* BeAs (space group Cmcm): DFT-r2SCAN volume 17.8 Å³/atom